First-principles data

Q: What does r2SCAN+rVV10 give for YLiTe2 in R-3m, #166?
A: The formation energy is -1.53 eV/atom.

Task: estimate the DFT-PBE result for Cs2Si2S5 in P-43m, #215.
Answer: formation energy -1.03 eV/atom

Q: What does DFT-r2SCAN give for KVO3 in C2/c?
A: The density is 3.06 g/cm³, the energy above competing phases is 125 meV/atom and the cohesive energy is 5.23 eV/atom.
Measurements on KVO3 (orthorhombic, Pbcm) find a density of 2.848 g/cm³ (calculated from measured cell, X-ray density).

Q: What does DFT-PBEsol give for LiSrC2N in Pm?
A: The density is 3.14 g/cm³.